Q: What does HSE06+D3 give for SiSe2 (Ibam) (at 2 GPa)?
A: The strong-absorption edge at α = 10 × 10⁴ cm⁻¹ is 3.979 eV, the R at 589 nm is 17.40 %, the refractive index at 589 nm is 2.431, the imaginary refractive index (589 nm) is 0.000, the refractive index at 193 nm is 2.860 and the imaginary refractive index (193 nm) is 1.330.

Q: What does WC give for cubic MnF<sub>3</sub> (Pm-3m) (nonmagnetic calculation) (remark: doubtful: it includes the strain energy of another functional's geometry)?
A: The total energy relative to the ferromagnetically initialized calculation is 1712 meV per Mn atom.

Q: What does r²SCAN+D3(BJ) give for hexagonal Ti<sub>2</sub>GaN (P6<sub>3</sub>/mmc) (+1.5% [0001] uniaxial strain)?
A: The mean atomic volume is 12.8 Å³/atom.

Q: What does r²SCAN+D3(BJ) give for C4H10 (P21/c) (remark: doubtful)?
A: The electron band mass is 1.91 m_0.

Task: estimate the HSE06+D3 result for CBr4 (C2/c).
Answer: calculated E<sub>g</sub>^dir 4.436 eV

Task: estimate the vdW-DF-cx result for C13H16Ru (P-1) (at 8 GPa).
Answer: calculated E<sub>g</sub>^dir 3.138 eV

Task: estimate the PET-OMat-S (machine-learned potential) result for tetragonal Hf<sub>3</sub>Cr<sub>2</sub>C<sub>2</sub>N<sub>3</sub> (I4mm).
Answer: C44 107.0 GPa, Poisson's ratio ν<sub>H</sub> in the Hill approximation 0.255, v<sub>L</sub> (polycrystal) 6.246 km/s, polycrystalline transverse sound velocity 3.583 km/s and θ<sub>D</sub> from the mean sound velocity 531.8 K

Task: estimate the rMGGAC result for rhombohedral SrSiF<sub>6</sub> (R-3) (same cell size and shape as SrGeF<sub>6</sub>).
Answer: calculated energy band gap 8.59 eV

Q: What does DFT (r2SCAN) give for VNiSi (Pnma) (-3% biaxial strain in the (010) plane)?
A: The distance from silicon to the furthest atom in its first coordination sphere is 2.556 Å and the ε<sub>⊥</sub> (normal to the (010) plane) is 3.732 %.

Q: What does PBE0 give for GdBi2O4Cl (P4/mmm) (remark: without LO-TO splitting)?
A: The top zone-centre optical mode is 551 cm-1.

Q: What does PET-MAD-S 1.6 (machine-learned potential) give for tetragonal ordered Sn<sub>0.5</sub>Si<sub>6.5</sub>Pb (P-42m) (+2.4% (001) biaxial strain)?
A: The mean atomic volume is 23.8 Å³/atom.

Task: estimate the SCAN+rVV10 result for Co2BC3 (Fmmm) (remark: doubtful: it includes the strain energy of another functional's geometry).
Answer: ΔE<sub>f</sub> 0.28 eV/atom

Q: What does rev-vdW-DF2 give for In2Ga2SSe5 (Cm)?
A: The mean atomic volume is 24.3 Å³/atom.

Q: What does MACE-MPA-0 (machine-learned potential) give for tetragonal RbCuCrTe<sub>2</sub> (I-4m2)?
A: The ΔE<sub>f</sub> is -0.40 eV/atom.

Task: estimate the hybrid DFT (HSE06) result for monoclinic AuCuZn<sub>4</sub> (C2/m).
Answer: ΔE<sub>f</sub> -0.14 eV/atom

Q: What does DFT (PBEsol) give for AuSbAs (P213)?
A: The density of states N(E) averaged over approximately E<sub>F</sub> ± 0.4 eV is 0.394 states/eV per atom.

Measurements on Nb2O5 (α) find an electron mass of 4 m_e (oxygen-deficient, n-type, Seebeck effect).
Q: What does DFT (r2SCAN) give for R-Nb2O5 (C2/m) (-0.75% biaxial strain in the (100) plane)?
A: The electron band mass is 0.63 m_0.

Q: What does PBEsol+D3 give for LaFCl2 (R3m) (remark: doubtful: it relaxed to a cell whose proportions differ from the given one's by over 8%)?
A: The electron band mass is 8.12 m_0.

Q: What does hybrid DFT (HSE06) give for tetragonal BaPbUCoO<sub>6</sub> (P4/nmm) (remark: doubtful)?
A: The magnetic moment per atom is 0.30 μ_B/atom.

Task: estimate the PET-MAD-S 1.6 (machine-learned potential) result for monoclinic La<sub>8</sub>Cu<sub>2</sub>Ag (C2/m).
Answer: bulk elastic modulus 30 GPa

Q: What does DFT (r2SCAN) give for W2Hf3C5 (R-3m) (on the lattice of W2Ti3C5)?
A: The mean nearest-neighbour distance is 2.160 Å and the average distance from the Hf site to its 6 nearest neighbors is 2.200 Å.

Q: What does PET-MAD-S 1.6 (machine-learned potential) give for tetragonal V<sub>6</sub>Ga<sub>2</sub>C (I4/mmm)?
A: The ΔE<sub>f</sub> is -0.35 eV/atom.

Q: What does DFT (r2SCAN) give for orthorhombic Pd<sub>2</sub>Ni<sub>12</sub>CuAg (Cmmm)?
A: The density is 9.687 g/cm^3, the mean nearest-neighbour distance is 2.453 Å, the unit cell dimension a is 6.961 Å, the lattice parameter b is 10.39 Å, the c-axis length is 5.157 Å and the average distance from the Pd site to its 12 nearest neighbors is 2.579 Å.

Task: estimate the DFT (r2SCAN) result for rhombohedral In<sub>2</sub>Tl<sub>2</sub>Al<sub>3</sub>Bi<sub>7</sub> (R3m).
Answer: ΔE<sub>f</sub> 0.05 eV/atom

Q: What does rev-vdW-DF2 give for monoclinic AgAuS<sub>2</sub> (C2/m)?
A: The bulk elastic modulus is 40 GPa.

Task: estimate the DFT (PBEsol) result for tetragonal Mn<sub>2</sub>GeAl (P4/mmm).
Answer: ΔE<sub>f</sub> -0.14 eV/atom

Q: What does hybrid DFT (HSE06) give for rhombohedral CsLaSTe (R3m)?
A: The ΔE<sub>f</sub> is -1.86 eV/atom.

Q: What does HSE06+D3 give for orthorhombic InAlS<sub>2</sub>Se (Cmc2<sub>1</sub>)?
A: The unit cell dimension a is 3.839 Å, the lattice parameter b is 19.88 Å, the c-axis length is 6.184 Å, the density is 4.010 g/cm^3, the mean nearest-neighbour distance is 2.331 Å and the shortest Al–neighbor distance in the first coordination shell is 2.214 Å.

Task: estimate the AM05 result for Ba3Ga2Ge2 (Immm) (remark: doubtful: it includes the strain energy of another functional's geometry).
Answer: ΔE<sub>f</sub> -0.57 eV/atom

Q: What does HSE06+D3(BJ) give for trigonal Sn<sub>3</sub>S<sub>3</sub>Se<sub>2</sub>Te (P3m1)?
A: The calculated energy band gap is 0.00 eV.

Q: What does PBEsol+DMFT give for hexagonal ordered Fe<sub>2</sub>Ga<sub>0.5</sub>Al<sub>0.5</sub>N (P-6m2)?
A: The largest long-lived d-shell local moment in the paramagnetic state is 0.503 Bohr magnetons, the largest instantaneous d-shell magnetic moment is 1.831 Bohr magnetons and the quasi-particle mass in units of the bare band mass is 1.693.

Task: estimate the DFT (r2SCAN) result for NpSi3 (P4/mmm) (+2.4% biaxial strain in the (001) plane).
Answer: magnetic moment per atom 0.00 μ_B/atom